Computed values

| Crystal | Functional | Remark | 0 K bond dissociation energy [eV] |
|---|---|---|---|
| the gas-phase dissociation MgCp(vinyl) → MgCp + C2H3 | ωB97M-V//ωB97X-D3(BJ) | not checked against measurements | 3.19 |